First-principles data

Calculations on the H interstitial paired with a substitutional C dopant (H_i–C_Ge) in diamond-cubic germanium (Fd-3m) (at the measured lattice, charge 0, spin 1/2, about C3v symmetry, nucleus: Ge with 4 Ge at 2.41 to 2.45 Å, 2.41 Å from the atom with the most spin, mean of 3 alike) with DD-PBE0 on HSE06 geometries yield a site spin magnetisation (Voronoi-cell integration) of 0.024 electrons.
Calculations on the Si vacancy paired with S substituting for C (V_Si–S_C) in 4H-silicon carbide (4H polytype, charge +1, spin 3/2, on the hexagonal site of Si and the quasi-cubic site of C, about Cs symmetry, nucleus: C with 4 Si at 1.88 to 1.90 Å, 2.91 Å from the atom with the most spin, mean of 2 alike) with r2SCAN on HSE06 geometries (remark: a state with opposed spins is lower; the ground state is unsure) yield a site spin magnetisation (Voronoi-cell integration) of 0.041 electrons.
With DD-PBE0 on HSE06 geometries, we obtain for the Cu interstitial paired with La substituting for Hf (Cu_i–La_Hf) in monoclinic hafnium oxide (charge -1, spin 1/2, about C1 symmetry, nucleus: Hf with 7 O at 2.08 to 2.25 Å and 1 Cu at 2.59 Å, 2.59 Å from the atom with the most spin) (remark: this charge is never the stable one) a site spin magnetisation (Voronoi-cell integration) of 0.123 electrons.
With r2SCAN on HSE06 geometries, we obtain for the H interstitial paired with F substituting for O (H_i–F_O) in zircon (ZrSiO4) (charge -1, spin 1/2, about C1 symmetry, nucleus: F with 1 Si at 1.96 Å, 1 H at 2.03 Å and 2 Zr at 2.25 to 2.30 Å, part of the defect, 2.3 Å from the atom with the most spin) a site spin magnetisation (Voronoi-cell integration) of 0.022 electrons.
Calculations on the Ni interstitial paired with a substitutional Se dopant (Ni_i–Se_Si) in c-silicon (charge +1, spin 1/2, about Cs symmetry, nucleus: Si with 4 Si at 2.35 to 2.36 Å, 7.89 Å from the atom with the most spin, mean of 2 alike) with DD-PBE0 on HSE06 geometries (remark: probably depends on the cell's size) yield a site spin magnetisation (Voronoi-cell integration) of 0.011 electrons.
With r2SCAN on HSE06 geometries, we obtain for Au on C's site in C (Fd-3m) (charge 0, spin 3/2, about Td symmetry, nucleus: C with 3 C at 1.49 Å and 1 Au at 1.91 Å, 1.91 Å from the atom with the most spin, mean of 4 alike) a site spin magnetisation (Voronoi-cell integration) of 0.378 electrons.
Calculations on Al on Si's site next to B on Si's site in HfSiO4 (I41/amd) (charge -1, spin 1/2, about Cs symmetry, nucleus: Hf with 8 O at 2.07 to 2.31 Å, 2.31 Å from the atom with the most spin) with DFT-HSE06 yield a site spin magnetisation (Voronoi-cell integration) of -0.007 electrons, a PAW-sphere p spin population of the atom of -0.001 electrons and a d-orbital spin population in the atom's PAW sphere of -0.007 electrons.
With r2SCAN on HSE06 geometries, we obtain for Co on Ga's site in zinc-blende GaAs (F-43m) (charge -1, spin 3/2, about Td symmetry, nucleus: Co with 4 As at 2.42 Å, part of the defect and with the most spin) a site spin magnetisation (Voronoi-cell integration) of 2.376 electrons.
Calculations on the O vacancy paired with Al substituting for Zr (V_O–Al_Zr) in ordered Hf0.5Zr0.5O2 (Pc) (polar orthorhombic phase, Hf and Zr in alternate (001) planes, charge 0, spin 1/2, on the O site with 2 Hf and 2 Zr at a mean 2.19 Å, about C1 symmetry, nucleus: Hf with 6 O at 2.03 to 2.23 Å, 3.52 Å from the atom with the most spin) with DFT-HSE06 yield a site spin magnetisation (Voronoi-cell integration) of 0.186 electrons, a s-projected spin magnetization within the atom's PAW sphere of 0.003 electrons, a PAW-sphere p spin population of the atom of 0.006 electrons and a d-orbital spin population in the atom's PAW sphere of 0.075 electrons.
With DD-PBE0 on HSE06 geometries, we obtain for S substituting for P paired with O substituting for P (S_P–O_P) in zincblende gallium phosphide (charge +1, spin 1/2, about Cs symmetry, nucleus: P with 4 Ga at 2.36 to 2.37 Å, 9.81 Å from the atom with the most spin) (remark: this charge is never the stable one) a site spin magnetisation (Voronoi-cell integration) of 0.004 electrons.
With PBEsol on HSE06 geometries, we obtain for Ge substituting for Y paired with Al substituting for Y (Ge_Y–Al_Y) in cubic yttrium oxide (charge 0, spin 1/2, on the Y site with 6 O at a mean 2.28 Å and the Y site with 6 O at a mean 2.28 Å, about C1 symmetry, nucleus: Y with 6 O at 2.25 to 2.37 Å, 3.79 Å from the atom with the most spin) (remark: this charge is never the stable one) a site spin magnetisation (Voronoi-cell integration) of 0.009 electrons.
Calculations on an O self-interstitial paired with S substituting for O (O_i–S_O) in α-quartz silica (P3221) (charge +1, spin 1/2, about C1 symmetry, nucleus: Si with 3 O at 1.57 to 1.59 Å and 1 S at 2.17 Å, 2.17 Å from the atom with the most spin) with DFT-HSE06 yield a site spin magnetisation (Voronoi-cell integration) of 0.003 electrons, a s-projected spin magnetization within the atom's PAW sphere of -0.002 electrons and a PAW-sphere p spin population of the atom of -0.004 electrons.
With PBEsol on HSE06 geometries, we obtain for Ge substituting for Si paired with Ge substituting for Si (Ge_Si–Ge_Si) in β-silicon nitride (charge -1, spin 1/2, about C1 symmetry, nucleus: Si with 4 N at 1.66 to 1.74 Å, 3.07 Å from the atom with the most spin) (remark: this charge is never the stable one) a site spin magnetisation (Voronoi-cell integration) of 0.033 electrons.
Calculations on Hf on Al's site next to O on N's site in wurtzite AlN (P63mc) (charge -1, spin 1/2, about Cs symmetry, nucleus: Al with 4 N at 1.86 to 1.90 Å, 3.32 Å from the atom with the most spin, mean of 2 alike) with DD-PBE0 on HSE06 geometries yield a site spin magnetisation (Voronoi-cell integration) of 0.007 electrons.
With DFT-HSE06, we obtain for Cr on Ti's site in rutile TiO2 (P42/mnm) (charge 0, spin 1, about C2 symmetry, nucleus: Ti with 6 O at 1.90 to 2.01 Å, 2.93 Å from the atom with the most spin, mean of 2 alike) a site spin magnetisation (Voronoi-cell integration) of 0.007 electrons, a s-projected spin magnetization within the atom's PAW sphere of 0.002 electrons, a PAW-sphere p spin population of the atom of 0.001 electrons and a d-orbital spin population in the atom's PAW sphere of 0.006 electrons.
With r2SCAN on HSE06 geometries, we obtain for Co substituting for La (Co_La) in hexagonal lanthanum oxide (P-3m1) (charge -2, spin 1, about C1 symmetry, nucleus: La with 7 O at 2.36 to 2.74 Å and 1 Co at 3.08 Å, 3.08 Å from the atom with the most spin) a site spin magnetisation (Voronoi-cell integration) of -0.014 electrons.
Calculations on the H interstitial paired with the P vacancy (H_i–V_P) in zincblende indium phosphide (F-43m) (charge +1, spin 1/2, about Cs symmetry, nucleus: In with 4 P at 2.55 to 2.56 Å, 4.23 Å from the atom with the most spin, mean of 2 alike) with DD-PBE0 on HSE06 geometries (remark: this charge is never the stable one) yield a site spin magnetisation (Voronoi-cell integration) of 0.019 electrons.
With DD-PBE0 on HSE06 geometries, we obtain for Cr on Al's site in α-Al2O3 (R-3c) (charge -2, spin 5/2, about C3 symmetry, nucleus: Cr with 3 O at 2.01 Å, part of the defect and with the most spin) a site spin magnetisation (Voronoi-cell integration) of 4.393 electrons.
With PBEsol on HSE06 geometries, we obtain for Zn substituting for Sn paired with Sb substituting for Sn (Zn_Sn–Sb_Sn) in cassiterite (tin dioxide) (charge 0, spin 1/2, about Cs symmetry, nucleus: Sn with 6 O at 2.02 to 2.10 Å, 4.8 Å from the atom with the most spin, mean of 2 alike) a site spin magnetisation (Voronoi-cell integration) of -0.001 electrons.
Calculations on Al substituting for Si paired with Al substituting for Si (Al_Si–Al_Si) in disilicon dinitride oxide (Cmc21) (charge +1, spin 3/2, about C1 symmetry, nucleus: Al with 1 O at 1.68 Å and 3 N at 1.80 to 1.90 Å, part of the defect, 1.86 Å from the atom with the most spin) with DFT-HSE06 yield a site spin magnetisation (Voronoi-cell integration) of 0.001 electrons, a s-projected spin magnetization within the atom's PAW sphere of -0.005 electrons, a PAW-sphere p spin population of the atom of -0.010 electrons and a d-orbital spin population in the atom's PAW sphere of 0.005 electrons.